Calculated properties

* titanium aluminum silicide (TiAl2Si) (Cmcm), same cell size and shape as ZrAl2Si: DFT-r2SCAN density of states N(E) averaged over approximately EF ± 0.2 eV 0.308 states/eV per atom
* ScGe2GaSeS4 (Cm): DFT-r2SCAN (remark: doubtful: the gap is so narrow that the bands may be crossed or inverted) computed minimum direct band gap 0.868 eV
* ordered Rb0.5K1.5NaAs (P3m1), under uniaxial strain of -1% in the [11-20] direction: DFT-PBEsol atomic volume 32.5 Å3/atom
* titanium carbide (Ti2C) (Pbcn): DFT-PBEsol λe-ph 0.448, electron mean free path at room temperature 2.696 nm